the BaAg5Zn2 (010) surface (#71) (d_slab = 11.4 Å) was studied in DFT (r2SCAN), where its mean distance to the nearest neighbour equals 2.699 Å, its distance between the film's outermost nuclei equals 10.13 Å and its shortest distance between two atoms equals 2.539 Å.

The (010) surface of Ti3Ru (Immm) (13.3 Å film) was studied in DFT (r2SCAN), where its mean distance to the nearest neighbour equals 2.581 Å, its distance between the film's outermost nuclei equals 11.27 Å and its shortest distance between two atoms equals 2.515 Å.

Within hybrid DFT (HSE06), the BaLaNO (100) surface (#29) (d_slab = 7.4 Å) is found to have a mean distance to the nearest neighbour of 2.323 Å, a distance between the film's outermost nuclei of 5.016 Å and a shortest distance between two atoms of 2.161 Å.

The (110) face of CsCaBr3 (cesium calcium bromide) (#63) (d_slab = 12.4 Å) was studied in DFT (r2SCAN), where its mean distance to the nearest neighbour equals 2.989 Å, its distance between the film's outermost nuclei equals 11.11 Å and its shortest distance between two atoms equals 2.758 Å.